{"compound": "TiTa₂Sr₃O₉", "space_group": "P3̄m1", "system": "neutral missing Sr atom (v(Sr)) (site 2 of 2), 30-atom cell, from the pure elements", "method": "TM", "remark": "doubtful: it includes the strain energy of another functional's geometry", "formation energy [eV]": 2.54}
{"compound": "Cu₄LaP₃", "space_group": "P4/mmm", "system": "neutral P antisite on the Cu site (P(Cu)), 32-atom cell, from the pure elements", "method": "SevenNet-l3i5 (machine-learned potential)", "formation energy [eV]": 1.00}
{"compound": "In₄NAs₃", "space_group": "Amm2", "system": "neutral missing In atom (v(In)) (next to 2 N), 32-atom cell, from the pure elements", "method": "r²SCAN", "formation energy [eV]": 2.74}
{"compound": "CdMgSTe", "space_group": "I2₁2₁2₁", "system": "neutral missing S atom (v(S)), 32-atom cell, from the pure elements", "method": "SCAN+rVV10", "remark": "doubtful: it includes the strain energy of another functional's geometry", "formation energy [eV]": 3.55}
{"compound": "La8SnSb3Te4", "space_group": "R-3m", "system": "neutral Te vacancy (site 1 of 2), 32-atom cell, from the pure elements", "method": "r²SCAN", "formation energy [eV]": 4.62}
{"compound": "Mn₂TiS₆", "space_group": "P3̄m1", "system": "neutral Ti antisite on the Mn site (Ti(Mn)), 36-atom cell, from the pure elements", "method": "N12", "remark": "doubtful: it includes the strain energy of another functional's geometry", "formation energy [eV]": -2.14}
{"compound": "Cd2Zn5S6Se", "space_group": "R3m", "system": "neutral Zn vacancy (site 2 of 5), 42-atom cell, from the pure elements", "method": "GGA-PBEsol", "remark": "doubtful", "formation energy [eV]": 3.93}
{"compound": "AlNi₂Mg", "space_group": "Fm3̄m", "system": "neutral Ni antisite on the Al site (Ni(Al)), 32-atom cell, from the pure elements", "method": "HSE06", "remark": "doubtful: it includes the strain energy of another functional's geometry", "formation energy [eV]": 1.96}
{"compound": "AlBP2", "space_group": "Pmn21", "system": "neutral Al interstitial, 32-atom cell, from the pure elements", "method": "LDA", "remark": "doubtful: it includes the strain energy of another functional's geometry", "formation energy [eV]": 1.43}
{"compound": "PtLaAs", "space_group": "P6₃/mmc", "system": "neutral missing La atom (v(La)) (site 1 of 2), 36-atom cell, from the pure elements", "method": "MS1", "remark": "doubtful: it includes the strain energy of another functional's geometry", "formation energy [eV]": 4.87}
{"compound": "Ru₁₂Mo₃W", "space_group": "P6̄m2", "system": "neutral Mo antisite on the Ru site (Mo(Ru)) (next to 3 Mo, 8 Ru and 1 W), 48-atom cell, from the pure elements", "method": "r2SCAN+D3(BJ)-ATM+SOC", "remark": "doubtful: it includes the strain energy of another functional's geometry", "formation energy [eV]": 0.55}
{"compound": "In5Ga3As3Sb5", "space_group": "Cm", "system": "neutral As vacancy (site 3 of 3), 32-atom cell, from the pure elements", "method": "HSE06", "remark": "doubtful: it includes the strain energy of another functional's geometry", "formation energy [eV]": 2.94}
{"compound": "Ga₈Cu₄Y", "space_group": "C2/m", "system": "neutral Ga antisite on the Cu site (Ga(Cu)), 26-atom cell, from the pure elements", "method": "r2SCAN+D3(BJ)", "formation energy [eV]": 1.19}
{"compound": "Ni₂FeS₄", "space_group": "I4₁/amd", "system": "neutral Fe antisite on the S site (Fe(S)), 28-atom cell, from the pure elements", "method": "r²SCAN", "remark": "doubtful", "formation energy [eV]": 0.68}
{"compound": "Ga₅PdSc₃", "space_group": "P31m", "system": "neutral native Ga interstitial (Gaᵢ), 27-atom cell, from the pure elements", "method": "PET-MAD-S 1.6 (machine-learned potential)", "formation energy [eV]": 2.92}
{"compound": "Ni₃PtCoFe₃", "space_group": "Fmmm", "system": "neutral Fe antisite on the Ni site (Fe(Ni)) (site 3 of 3), 32-atom cell, from the pure elements", "method": "BEEF-vdW", "remark": "doubtful: it includes the strain energy of another functional's geometry", "formation energy [eV]": 0.35}
{"compound": "MgRh2BiO6", "space_group": "R3", "system": "neutral Rh-on-Bi antisite, 40-atom cell, from the pure elements", "method": "LDA", "remark": "doubtful: it includes the strain energy of another functional's geometry", "formation energy [eV]": 1.47}
{"compound": "Y6PAs5", "space_group": "C2/m", "system": "neutral As vacancy (site 1 of 3), 36-atom cell, from the pure elements", "method": "r²SCAN", "formation energy [eV]": 3.70}
{"compound": "SnGe", "space_group": "P-1", "system": "neutral Ge vacancy (site 3 of 3), 24-atom cell, Ge-rich", "method": "GGA-PBEsol", "formation energy [eV]": 1.57}
{"compound": "Cd₇STe₆", "space_group": "R3m", "system": "neutral missing Te atom (v(Te)) (site 6 of 6), 42-atom cell, from the pure elements", "method": "GGA-PBEsol", "formation energy [eV]": 2.42}
{"compound": "GaScY₆N₈", "space_group": "P2/m", "system": "neutral missing N atom (v(N)) (site 1 of 4), 32-atom cell, from the pure elements", "method": "SCAN+rVV10", "remark": "doubtful: it includes the strain energy of another functional's geometry", "formation energy [eV]": 3.33}
{"compound": "TiZrHf₂Te₈", "system": "neutral missing Te atom (v(Te)) (next to 2 Hf and 1 Ti) in a sheet, 36-atom cell, from the pure elements", "method": "HSE06", "remark": "doubtful: it includes the strain energy of another functional's geometry", "formation energy [eV]": 2.43}
{"compound": "BiSF", "space_group": "Pnma", "system": "neutral interstitial H atom (Hᵢ), 24-atom cell, from the pure elements", "method": "vdW-DF2", "remark": "doubtful: it includes the strain energy of another functional's geometry", "formation energy [eV]": 1.57}
{"compound": "NaBiHf2O6", "space_group": "C2/m", "system": "neutral O vacancy (2-fold site), 30-atom cell, from the pure elements", "method": "HSE06", "remark": "doubtful: it includes the strain energy of another functional's geometry", "formation energy [eV]": 4.62}
{"compound": "GaYLa₂N", "space_group": "P4/mmm", "system": "neutral Ga antisite on the La site (Ga(La)), 30-atom cell, from the pure elements", "method": "LDA", "remark": "doubtful: it includes the strain energy of another functional's geometry", "formation energy [eV]": 2.41}
{"compound": "Sn₅NiY₃", "space_group": "P31m", "system": "neutral missing Sn atom (v(Sn)) (9-fold site), 27-atom cell, from the pure elements", "method": "r²SCAN", "formation energy [eV]": 0.50}
{"compound": "NiCa₂Te₄O₁₀Cl₂", "space_group": "P1̄", "system": "neutral missing Cl atom (v(Cl)), 38-atom cell, from the pure elements", "method": "GGA-PBEsol", "formation energy [eV]": 2.41}
{"compound": "ZnHgSe₂", "space_group": "P4̄m2", "system": "neutral interstitial O atom (Oᵢ), 32-atom cell, from the pure elements", "method": "r²SCAN", "formation energy [eV]": 0.05}
{"compound": "ZnRhSc₂", "space_group": "Fm3̄m", "system": "neutral missing Rh atom (v(Rh)), 32-atom cell, from the pure elements", "method": "r2SCAN+SOC", "formation energy [eV]": 2.66}
{"compound": "CaAuZn2Ge", "space_group": "I4mm", "system": "neutral Ca-on-Au antisite, 25-atom cell, from the pure elements", "method": "PET-OMAD-S (machine-learned potential)", "formation energy [eV]": 1.88}
{"compound": "Cu₅AgP", "space_group": "P4/mmm", "system": "neutral Cu antisite on the P site (Cu(P)), 28-atom cell, from the pure elements", "method": "GAM", "remark": "doubtful: it includes the strain energy of another functional's geometry", "formation energy [eV]": 1.51}
{"compound": "HgScCsF₆", "space_group": "P312", "system": "neutral interstitial H atom (Hᵢ), 27-atom cell, from the pure elements", "method": "GGA-PBEsol", "formation energy [eV]": 0.26}